Simulation summary

| formula | functional | remark | result |
|---|---|---|---|
| gas-phase dissociation benzotriazole → C6H4N3 (SMILES c1ccc2c(c1)[N]N=N2) + H | PBE0-D3(BJ)//ωB97X-D3(BJ) | not checked against measurements | D_0 4.42 eV |
| PF/Rh(211) | optB88-vdW//rev-vdW-DF2 | the same calculation in rev-vdW-DF2 missed its lab check | formation energy taking HF(g), PH3(g) and H2(g) as reference states -3.22 eV |